Simulation summary

When ZrTa4C5 (#139) is calculated with PET-OMAD-S (machine-learned potential), the cell volume per atom is 11.2 A^3/atom.